First-principles data

- Ge₃N₈Si₃ (C2, #5), neutral N vacancy (site 4 of 4), 28-site supercell: DFT-r2SCAN net spin moment of the cell 1 μB, largest spin moment on one atom 0.212 μB
- cobalt aluminate spinel, neutral antisite Co on the Al sublattice, 28-site supercell: r²SCAN+rVV10 (remark: doubtful: the moment doesn't fit the electron count, so bands are partly filled on this k-mesh) net spin moment of the cell 1.638 μB, largest spin moment on one atom 2.646 μB
- InGa2AlO6 (R3), Pb substituting for In, 1 in 4: DFT-PBE net spin moment of the cell 0.926 μB, largest spin moment on one atom 0.225 μB
- NbO₈Ti₃ (Cmmm, #65), substitutional vanadium impurity at the Ti site (site 2 of 2), sublattice concentration 1/6: DFT-HSE06 net spin moment of the cell 3 μB, largest spin moment on one atom 2.302 μB
- LaYO3 (P3m1), Cd substituting for Y, 1 in 6: DFT-PBEsol net spin moment of the cell 1 μB, largest spin moment on one atom 0.099 μB
- Hf₂MoO₈Zr (Amm2, #38), neutral O vacancy (site 4 of 6), 24-site supercell: DFT-PBEsol net spin moment of the cell 5.99 μB, largest spin moment on one atom 2.494 μB
- ReSTe (I4̄m2, #119), neutral antisite Re on the S sublattice, 24-site supercell: DFT-r2SCAN net spin moment of the cell 3.003 μB, largest spin moment on one atom 2.514 μB
- AlGaIn₂O₆ (R3, #146), substitutional Hg impurity at the Ga site, sublattice concentration 1/4: DFT-PBEsol net spin moment of the cell 0.999 μB, largest spin moment on one atom 0.159 μB
- GeO₈Si₃ (C2, #5), neutral Si vacancy (site 2 of 2), 24-site supercell: DFT-PBE net spin moment of the cell 3.998 μB, largest spin moment on one atom 0.788 μB
- nickel orthotitanate (Fd3̄m, #227), substitutional Al impurity at the Ti site, with 25% aluminum: mBJ net spin moment of the cell 15 μB, largest spin moment on one atom 1.713 μB
- Sb₄SeTe₅ (P1, #1), neutral antisite Se on the Sb sublattice (site 2 of 4), 30-site supercell: DFT (LDA) (remark: doubtful) net spin moment of the cell 0.034 μB, largest spin moment on one atom 0.006 μB
- YScSiO5 (C2), Cl substituting for O (site 3 of 10), 1 in 20: DFT-PBE net spin moment of the cell 1 μB, largest spin moment on one atom 0.488 μB
- low cristobalite (silica), substitutional Ga impurity at the Si site, with 25% gallium: SCAN net spin moment of the cell 1 μB, largest spin moment on one atom 0.164 μB
- Y3AlO6 (R3), Zn substituting for Al, 1 in 4: DFT (LDA) net spin moment of the cell 1 μB, largest spin moment on one atom 0.141 μB
- BrHgI (P4̄m2, #115), substitutional Cu impurity at the Hg site (next to 4 Br), sublattice concentration 1/8: PBE+D3(BJ) (remark: doubtful: the moment doesn't fit the electron count, so bands are partly filled on this k-mesh) net spin moment of the cell 0.765 μB, largest spin moment on one atom 0.274 μB
- germanium nitride (P31c, #159), neutral N vacancy (site 3 of 4), 28-site supercell: DFT-PBEsol (remark: doubtful) net spin moment of the cell 0.499 μB, largest spin moment on one atom 0.035 μB
- K2SnGeSb2 (P3m1), In substituting for Sn (site 1 of 2), 1 in 8: DFT-r2SCAN (remark: doubtful: the moment doesn't fit the electron count, so bands are partly filled on this k-mesh) net spin moment of the cell 0.555 μB, largest spin moment on one atom 0.028 μB
- GeSi5N8 (I-4), neutral N interstitial, 28-atom cell: RPBE net spin moment of the cell 1 μB, largest spin moment on one atom 0.352 μB
- cadmium metastannate (R32, #155), substitutional N impurity at the O site (4-fold site), with 16.7% nitrogen: revPBE+D3(BJ) net spin moment of the cell 1 μB, largest spin moment on one atom 0.554 μB
- In2Ga2SSe3 (P3m1), Pb substituting for In (next to 1 Ga and 3 S), 12.5% Pb: PBE+D3 (remark: doubtful: the moment doesn't fit the electron count, so bands are partly filled on this k-mesh) net spin moment of the cell 0.707 μB, largest spin moment on one atom 0.167 μB
- MgS₆Zn₅ (Cm, #8), substitutional Cu impurity at the Zn site (site 4 of 5), sublattice concentration 1/15: DFT-PBE net spin moment of the cell 0.999 μB, largest spin moment on one atom 0.327 μB
- HfS₄Ti (Pc, #7), substitutional P impurity at the S site (site 4 of 4), sublattice concentration 1/16: DFT-PBEsol (remark: doubtful: the moment doesn't fit the electron count, so bands are partly filled on this k-mesh) net spin moment of the cell 0.741 μB, largest spin moment on one atom 0.129 μB
- TaNbO5 (Pm), N substituting for O (site 3 of 5), 10% N: DFT-PBE net spin moment of the cell 0.941 μB, largest spin moment on one atom 0.671 μB
- Ga₃InS₂Se₂ (P3m1, #156), substitutional I impurity at the S site (next to 3 In), sublattice concentration 1/8: DFT (LDA) (remark: doubtful) net spin moment of the cell 0.000 μB, largest spin moment on one atom 0.000 μB
- LaRbS₂ (R3̄m, #166), neutral Rb vacancy, 28-site supercell: DFT-r2SCAN net spin moment of the cell 0.908 μB, largest spin moment on one atom 0.081 μB
- wurtzite AlN (P63mc), neutral Al interstitial, 36-atom cell: DFT-PBEsol (remark: doubtful) net spin moment of the cell 0.407 μB, largest spin moment on one atom 0.018 μB
- defect chalcopyrite zinc indium selenide, neutral Zn vacancy, 35-atom simulation cell, -1% equibiaxial strain parallel to (001): DFT-PBEsol (remark: doubtful) net spin moment of the cell 0.250 μB, largest spin moment on one atom 0.032 μB
- AlN₂Sc (Cm, #8), substitutional Sr impurity at the Sc site (site 2 of 3), with 16.7% strontium: MS2 net spin moment of the cell 1 μB, largest spin moment on one atom 0.483 μB
- AsCd₂P₃Sn₂ (C2, #5), neutral antisite As on the Cd sublattice, 32-site supercell: DFT-PBE (remark: doubtful) net spin moment of the cell 0.231 μB, largest spin moment on one atom 0.025 μB
- Al₂AsP (R3m, #160), neutral Al vacancy (next to 1 As and 3 P), 28-site supercell: DFT-PBEsol (remark: doubtful: the moment doesn't fit the electron count, so bands are partly filled on this k-mesh) net spin moment of the cell 1.667 μB, largest spin moment on one atom 0.117 μB
- AlAs₃GaIn₂Sb (Pm, #6), neutral Sb vacancy, 32-site supercell: DFT-r2SCAN (remark: doubtful: the moment doesn't fit the electron count, so bands are partly filled on this k-mesh) net spin moment of the cell 0.833 μB, largest spin moment on one atom 0.162 μB
- Ge₃N₄O₂Si (P1, #1), neutral N vacancy (site 1 of 4), 30-site supercell: DFT-PBEsol (remark: doubtful) net spin moment of the cell 1 μB